DFT results

With r2SCAN-D4//ωB97X-D3(BJ), we obtain for dissociative electron ionisation of an isolated WO$_2$I$_2$ molecule into WOI$_2$⁺, atomic oxygen and 2 outgoing electrons (remark: not checked against measurements) a thermodynamic threshold energy at 0 K of 15.29 eV. With r2SCAN with spin–orbit coupling, we obtain for RuLaSi$_3$ (I4mm, no. 107) (at the r2SCAN equilibrium geometry) a product of bulk resistivity and electron mean free path for current along a, with constant mean free path of 20.8 ×10⁻¹⁶ Ω m², a product of bulk resistivity and electron mean free path for current along c, with constant mean free path of 12.4 ×10⁻¹⁶ Ω m² and a resistivity times electron mean free path (same λ for all states, from the directional mean of the conductivity) of 17.0 ×10⁻¹⁶ Ω m². Calculations on the Ru(CO)$_2$* fragmentation step giving Ru(CO)* + CO* on an Ru(10-15) slab with optB88-vdW//rev-vdW-DF2 (remark: the same calculation in rev-vdW-DF2 missed its lab check) yield an E$_a$ from the adsorbed reactant of 0.02 eV. Calculations on an O atom (neighbours Ga at 1.89 Å (which has 4 O), Zn at 2.10 Å (4 O), In at 2.24 Å (6 O), In at 2.27 Å (6 O)) in amorphous In-Ga-Zn-O (In:Ga:Zn = 5:1:3) (pristine structure from quench run 3, 1 eV line broadening, absolute energy scale set by the measured peak of ZnO) with r2SCAN with half a core hole (remark: such values missed their lab check; a learned potential made the glass) yield an O K-edge absorption onset at a cross section of 0.25 Mb of 531.88 eV, an O K-edge XAS intensity-weighted average energy (IWAE, 528–548 eV) of 538.48 eV, a location of the 1st of 2 maxima in the O K-edge absorption cross-section of 534.9 eV and an O K-edge XAS peak position (peak 2 of 2) of 538.2 eV. Calculations on an O atom (in C2H3O2; bonded to C, and to Zn of the surface) of reacted acetic acid (split into C2H3O2 (on In and Zn) and H (on O)) on bare amorphous InGaZnO4 (coverage 0.86 per nm²) with HSE06 ΔSCF on r2SCAN+rVV10 geometries (remark: not checked against measurements; one small patch, and a learned potential made the glass; other products may be lower) yield an O 1s core-level shift with respect to C-bound O in gaseous AcOH of -0.12 eV. With RPBE on rescaled rev-vdW-DF2 geometries, we obtain for Co/Si-terminated CoSi(100) with one Si atom 3.0 Å below the surface replaced by As (remark: the same calculation in rev-vdW-DF2 missed its lab check on pure metals) an energy of segregation from the corresponding site 4.4 Å deep to this site (negative if favorable) of -0.09 eV. Calculations on an H atom (neighbours Ga at 1.59 Å (which has 3 O); nearest O at 2.70 and 2.84 Å) at an O vacancy holding two H (charge +2; as one H on metal and a hydroxyl; the missing O was bonded to 1 Ga and 3 Zn; nearest metals Ga at 1.8 Å, Zn at 2.1 Å, Zn at 2.3 Å, Zn at 2.8 Å and Zn at 3.3 Å) in amorphous In-Ga-Zn oxide (In:Ga:Zn = 1:3:6) with HSE06 on r2SCAN geometries (remark: such values missed their lab check, which had only other elements; a learned potential made the glass; the structure isn't a minimum in HSE06) yield a ²H C_Q of 0.067 MHz and an asymmetry η$_Q$ of the quadrupole coupling tensor of 0.03. Calculations on breakdown of P2 already adsorbed on mixed aluminum/iridium-terminated IrAl(110) into 2 adsorbed phosphorus atoms with r2SCAN+rVV10//rev-vdW-DF2 (remark: not checked against measurements; an adsorbate's atoms are at most weakly bonded to each other) yield a ΔE$_r$ (each adsorbed species calculated separately) of -0.14 eV. Calculations on Rh(CH$_2$CHCH$_2$)$_3$* + O* → Rh(CH$_2$CHCH$_2$)$_2$(CH$_2$CHCH)* + OH* on Rh(111) (5.1 O/nm² precoverage) (simulation cell of 1.57 nm² in the surface plane) with rev-vdW-DF2 (remark: this method missed its lab check on clean surfaces' barriers; the clean surface's cell may differ in width) yield a transition-state destabilisation relative to the clean surface, both energies referenced to the gas (positive = less stable) of 0.43 eV. With harmonic transition-state theory on r2SCAN+rVV10//rev-vdW-DF2, we obtain for the reaction SiN* → N* + Si* on Al-terminated RuAl(100) (remark: the same calculation in rev-vdW-DF2 missed its lab check on barriers) a 200 °C forward rate constant, log10(k/s⁻¹) of -0.6, a 300 °C forward rate constant, log10(k/s⁻¹) of 1.8, a 400 °C forward rate constant, log10(k/s⁻¹) of 3.5 and a log10 of the reverse rate constant in s⁻¹ at 300 °C, per site at unit coverages of 4.1. Calculations on the band of the skeletal bend at Hf bonded to seven O (mixed with the symmetric Hf-O stretch of OH bonded to two Hf; skeletal bend at Hf bonded to two Cl and four O; 2 modes per cell) at the reacting site after the step O-HfCl3* + H2O → O-HfCl2(OH)* + HCl (earlier: HfCl4 binds at O-H and loses Cl as HCl) on hydroxylated m-HfO$_2$(-111) with 2.3 terminal and 2.3 bridging OH groups per nm² (lateral cell size 1.3 nm²) with DFT (PBEsol) (remark: not checked against measurements; the product may have lower forms; less sure, as it couples to atoms that were held; rough, from few k-points) yield an IR intensity per cell summed over both in-plane directions of 490 km/mol. With HSE06 at r2SCAN's lattice, we obtain for a N interstitial defect neighboring P substituting for Si in 4H-SiC (P6$_3$mc, no. 186) (4H polytype, charge 0, Cs symmetry, local vibrational mode: the 3rd highest of 3, mostly of atoms other than the defect's N and P, in a phonon gap) (remark: its lab check passed, but had no case like this) a harmonic frequency of 683 cm⁻¹. Calculations on tetragonal (P42/nmc) ZrO2 with N on 3.12% of the anion sites and H on 3.12% of the anion sites (no applied stress or strain, modeled with a Zr$_{32}$O$_{60}$N$_2$H$_2$ cell) with r2SCAN+rVV10 yield an average Bader charge of Zr of 2.68 e, an average Bader charge of O of -1.35 e, an average Bader charge of H of -0.62 e and an average Bader charge of N of -1.72 e. Calculations on gaseous SnH3I (name: trihydridoiodotin) with ωB97M-V without VV10//ωB97X-D3(BJ) (remark: not checked against measurements) yield a mean static electronic polarizability ⟨α⟩ of 11.4 Å3. With DFT (r2SCAN), we obtain for off-center N on the Mo site in MoSi$_2$ (I4/mmm, no. 139) an Ω$_{rel}$ (supercell size: 225 sites) of 0.5 Å3, a shortest defect–Si distance of 1.73 Å, an off-centre displacement of the N defect atom from its site of 1.24 Å and a Bader charge on the N point-defect atom of -2.46 e. With r2SCAN+rVV10, we obtain for 2-atom iridium cluster on the (111) surface of silver (most stable configuration found, no reaction with the surface) (remark: this method missed its lab check) an E$_b$ = [n E$_{adatom}$/slab − E$_{cluster}$/slab − (n − 1) E$_{slab}$]/n of 1.04 eV, a reaction energy for cluster(N) → cluster(N−1) + isolated adatom, all adsorbed of 2.08 eV, an excess energy per atom relative to the bulk metal of 3.25 eV and an average binding energy per atom of the supported cluster, free-atom reference (positive = bound) of 4.33 eV. Calculations on N substituting for O neighboring C substituting for Al in alpha-Al$_2$O$_3$ (charge -1, spin 1/2, about C1 symmetry, nucleus: O with 1 C at 1.44 Å and 3 Al at 1.94 to 2.13 Å, 1.44 Å from the atom with the most spin) with hybrid DFT (HSE06) (remark: this charge is never the stable one) yield a PAW-sphere p spin population of the atom of 0.029 electrons. With ωB97M-V//ωB97X-D3(BJ), we obtain for the gas-phase dissociative ionization e⁻ + HfCl4(NMe3) → HfCl3(NMe3) + Cl⁺ + 2 e⁻ (remark: not checked against measurements) a thermodynamic threshold energy at 0 K of 18.11 eV. With rev-vdW-DF2, we obtain for the band of the Si-Cl stretch of Cl bonded to Si (mixed with the motion of the slab's own bonds; one mode per cell) at the reacting site before the step Cl* + H* → HCl(g) (at the two atoms of one dimer (Si-Cl and Si-H)) on (001)-oriented silicon (2×1 surface, bare apart from the active site) (lateral cell size 2.4 nm²) (remark: not checked against measurements) an integrated IR absorption intensity per cell, polarised along the surface normal of 21 km/mol. With HSE06-D3(BJ) on r2SCAN+rVV10 geometries, we obtain for a parallel bilayer of MgCl2 on H-MoTe2 sliding from AbA BcA to AbA CaB stacking (bottom-up stacking notation, uppercase anions, strained into a commensurate 1×1 cell) (remark: not checked against measurements) a change in the electrostatic potential step (top vacuum minus bottom vacuum) of -0.9 mV and a magnitude of ΔP_2D/2 on switching (out-of-plane dipole per unit area) of 0.004 pC/m. Calculations on SiH$_4$ adsorbate on a bare β-Si$_3$N$_4$(10-10) slab (coverage 0.76 × 10¹⁴ cm⁻², molecular state) with HSE06-D3//r2SCAN+rVV10 (remark: not checked against measurements; at best metastable, as a reacted form is lower in r2SCAN+rVV10) yield an E$_{ad}$ (negative values indicate attraction to the surface) of -0.75 eV. Calculations on an extra Mo atom in organosilicate low-k glass (SiCOH) with one methyl group bonded to each Si (q = +1 e, averaged over the simulation cells) with HSE06 on r2SCAN geometries (remark: not checked against measurements; the glass is a bond-switching model; a saddle is unconfirmed) yield an energy barrier to migrate 10 Å from the most stable site of 1.29 eV. With ωB97M-V//ωB97X-D3(BJ), we obtain for the gas-phase dissociation AcOEt⁻ (in loosely held pieces) → OEt + CH3CO⁻ (parent molecule: ethyl acetate) (remark: not checked against measurements; a structure keeps a stray imaginary mode; the ion is at best metastable) a dissociation energy D_0 of 3.42 eV. With LDA on r2SCAN+rVV10 geometries, we obtain for an MFM capacitor of tetragonal (P4mm) BaTiO$_3$ (001) with its Co-terminated CoAl(001) top and bottom electrodes shorted (16 cation planes thick, ending in TiO2 below and BaO above, CsCl-type CoAl strained to fit the film, abrupt single-domain model, polarized toward the top interface) (remark: not checked against measurements; carriers spilled into the film in r2SCAN+rVV10, so barriers and fields reflect a pinned band edge, not the interface) an E$_z$ in the film (+z along the out-of-plane polarization) of -2.0 MV/cm.